Q: What does HSE06 on r2SCAN geometries give for an H atom (neighbours Ga at 1.63 Å (which has 3 O), Zn at 1.76 Å (3 O); nearest O at 2.65 and 2.70 Å) at an O vacancy holding one H (charge -1; as H on metal; the missing O was bonded to 1 In, 1 Ga and 1 Zn; nearest metals Zn at 1.6 Å, Ga at 2.1 Å, In at 2.7 Å, In at 3.6 Å and In at 3.7 Å) in low-density a-InGaZnO4 model with ρ = 5.24 g·cm⁻³ (remark: such values missed their lab check, which had only other elements; a learned potential made the glass; metals trap two of the electrons, and in HSE06 such forms are almost never as stable as charge +1; includes a lasting rearrangement of the glass)?
A: The ²H C_Q is 0.098 MHz and the asymmetry parameter η of the electric field gradient tensor is 0.03.